Computed values

At the r2SCAN+D3(BJ) level, Se (C2/c) (at 8 GPa) shows an electron effective mass m* of 0.28 m₀.
According to GAM, AgPt3Zn2 (P4/mmm, tetragonal) has a heat of formation of -0.39 eV/atom.
According to PBEsol, hexagonal NbSi2 (-1.5% equibiaxial strain in (10-10)) has a density of states within about 0.2 eV of the Fermi energy of 0.370 states/eV per atom, an E_strained − E_unstrained of 10.31 meV/atom and a half-trace of the in-plane stress tensor (compression negative) of -7.589 GPa.
At the r2SCAN level, GeNi2 (P-62m, hexagonal) (-2% equibiaxial strain in (0001)) shows a density of states within about 0.2 eV of the Fermi energy of 0.339 states/eV per atom, an E_strained − E_unstrained of 3.113 meV/atom and a half-trace of the in-plane stress tensor (compression negative) of -1.381 GPa.